Simulation summary

Formula  Space group  System  Functional  Remark  Result
diamond cubic Si  Fd-3m  B on Si's site next to S on Si's site, charge 0, spin 1/2, about C3v symmetry, nucleus: Si with 4 Si at 2.35 to 2.38 Å, 3.79 Å from the atom with the most spin, mean of 6 alike  hybrid DFT (HSE06)  probably depends on the cell's size; the isotropic part lacks core polarization  isotropic hyperfine interaction with the ²⁹Si nucleus -9.50 MHz; ²⁹Si dipolar hyperfine coupling T (A∥ = a_iso + 2T) -0.97 MHz
amorphous In-Zn oxide (In:Zn = 1:3)  -  O atom (bonded to 1 In and 3 Zn; 2.22 Å from the defect) at interstitial H (charge +1; as a hydroxyl; nearest metals Zn at 2.3 Å, Zn at 2.4 Å, Zn at 2.5 Å, Zn at 2.6 Å and Zn at 2.7 Å)  HSE06 on r²SCAN geometries  such values missed their lab check; a learned potential made the glass; the sign means little, as η is near 1  ¹⁷O NMR quadrupolar coupling parameter C_Q -3.76 MHz
low-density non-crystalline InGaZnO₄ (mass density 5.24 g/cm³)  -  O atom (bonded to 2 In and 1 Zn; 3.18 Å from the defect) at interstitial H (charge -1; as H on metal; nearest metals Zn at 1.6 Å, Zn at 2.6 Å, Ga at 2.7 Å, Zn at 3.1 Å and In at 3.1 Å)  DFT (r2SCAN)  not checked against measurements; a learned potential made the glass; usually not the lowest form at this charge; without the cell's charged background, about 0.2 eV higher per unit of positive charge; with the core hole its sign may differ  O 1s binding energy shift without final-state effects, relative to the O average in the defect-free film -0.77 eV; O 1s binding energy shift in the initial-state approximation, relative to the same atom without the defect -0.05 eV
reaction Ti(N(CH3)2)2Cl2* → Ti(N(CH3)2)2Cl* + Cl* on N/Ti-terminated TiN(100)  -  -  harmonic transition-state theory on r²SCAN+rVV10//rev-vdW-DF2  the same calculation in rev-vdW-DF2 missed its lab check on barriers  decadic logarithm of the forward rate coefficient in s⁻¹ at 200 °C 1.2; decadic logarithm of the forward rate coefficient in s⁻¹ at 300 °C 3.3; decadic logarithm of the forward rate coefficient in s⁻¹ at 400 °C 4.9; log10 of the reverse rate constant in s⁻¹ at 300 °C, per site at unit coverages 10.0; log10 γ at 300 °C, γ = reaction probability per gas-surface collision 0.0